{"formula": "Mn at the Σ19 (116)[1-10] symmetric tilt grain boundary in bcc Mo", "case": "one solute atom per 0.61 nm²", "xc": "r²SCAN", "remark": "only its sign was checked against measurements", "Rice-Wang ΔW_sep per solute, no solute migration to a better surface site after cleavage (< 0 embrittling) [eV]": -0.39, "change in work of separation per unit area (solute left in its as-cleaved position) [J/m2]": -0.10}